Calculated properties

## Na$_2$YAcF$_8$ (I$\bar{4}$m2)
DFT-r2SCAN results
V$_{zz}$(Y): 0.134 ×10²¹ V/m²
EFG asymmetry (Y): 0.00
V$_{zz}$(Ac): -10.8 ×10²¹ V/m²
EFG asymmetry (Ac): 0.00
V$_{zz}$(F): 2.14 ×10²¹ V/m²
EFG asymmetry (F): 0.26